First-principles data

SiH2CH3 adsorbed on Si-terminated CoSi2(111) precovered with 2.7 Me-amd per nm², 1.49 nm² cell, Me-amd: N,N'-dimethylacetamidinate by rev-vdW-DF2 (remark: this method missed its lab check on clean surfaces; an adsorbed state may be short-lived; the layer has a lower arrangement that the search missed) => formation energy taking CH4(g), SiH4(g) and H2(g) as reference states -0.68 eV
amorphous SiO2 with 4.1 OH per nm², band of the Hf-N stretch of N bonded to two C and Hf (mixed with the N-C stretch of CH3 bonded to N; one mode per cell) at the reacting site before the step (O)2Hf(NEtMe)2* + H2O → (O)2Hf(NEtMe)(OH)* + HNEtMe (earlier: Hf(NEtMe)4 binds at O-H and loses NEtMe as HNEtMe, then the grafted group loses NEtMe as HNEtMe to another O-H), 1.5 nm² cell by rev-vdW-DF2 (remark: such values missed their lab check in r2SCAN+rVV10; one small patch, and a learned potential made the glass) => harmonic frequency 523 1/cm
amorphous Ga-Zn oxide (Ga:Zn = 1:2), O atom (bonded to 2 Ga and 1 Zn at 1.86 to 1.97 Å), defect-free, quenched sample 5 by r2SCAN with semicore states (remark: such values missed their lab check; a learned potential made the glass) => NQCC C_Q for ¹⁷O 4.78 MHz
monoclinic HfO2 (space group P21/c), Lu substitutional on Hf, charge +1, spin 1, about C1 symmetry, nucleus: O with 2 Hf at 2.10 to 2.27 Å and 1 Lu at 2.25 Å, 2.82 Å from the atom with the most spin by HSE06 (remark: a lower, rearranged state exists) => l = 1 component of the spin population in the atom's PAW sphere 0.644 electrons